Calculated properties

* IrRh2Pt12 in I4/m: PET-OMat-S (machine-learned potential) formation energy 0.00 eV per atom
* Mg$_8$Sb$_3$AsN$_2$ in Amm2: r²SCAN+D4 density of states within about 0.4 eV of the Fermi level 0.389 states/eV per atom
* SrMg$_2$PtIn in I4mm: DFT-HSE06 density of states within about 0.4 eV of the Fermi level 0.454 states/eV per atom
* Ta$_3$Ag$_2$ in I4/mmm, (110)-oriented surface, film thickness 7.1 Å: DFT-PBEsol density of states within about 0.2 eV of the Fermi level 0.705 states/eV per atom